Calculated properties

Compound & Functional & Remark & Thermochemical threshold energy at 0 K [eV] \\
\hline
reaction YOCl(g) + e⁻ → YCl(g) + O⁻(g) & CCSD(T)//ωB97X-D3(BJ) & not checked against measurements & 5.09 \\
reaction SbHF(g) + e⁻ → SbH⁺(g) + F⁻(g) + e⁻ & PBE0-D3(BJ)//ωB97X-D3(BJ) & not checked against measurements & 9.59 \\
reaction LaOCl(g) + e⁻ → LaCl⁺(g) + O⁻(g) + e⁻ & ωB97M-V//ωB97X-D3(BJ) & not checked against measurements & 11.76 \\
gas-phase ion-pair formation e⁻ + MoO(OMe) → MoO⁻ + OCH3⁺ (rearranged) + e⁻ & CCSD(T)//ωB97X-D3(BJ) & not checked against measurements; some of this molecule's thresholds have a large triples correction; a ground state's spin is unsure & 10.53 \\
gas-phase electron-impact dissociative ionization e + GeOBr → GeO⁺ + Br + 2e & B2GP-PLYP-D3(BJ)//ωB97X-D3(BJ) & not checked against measurements & 11.64 \\
gas-phase dissociative electron attachment e⁻ + AlMe(OAc) → Al(OAc) + CH3⁻ & CCSD(T)//ωB97X-D3(BJ) & not checked against measurements & 1.78 \\
reaction ReO2(OH)(g) + e⁻ → ReO(OH)⁺(g) + O⁻(g) + e⁻ & CCSD(T)//ωB97X-D3(BJ) & not checked against measurements; some of this molecule's thresholds have a large triples correction & 13.99 \\
the gas-phase dissociative electron attachment e⁻ + SiMe2(NH2) → SiMe2⁻ + NH2 & r²SCAN-D4//ωB97X-D3(BJ) & not checked against measurements & 2.93 \\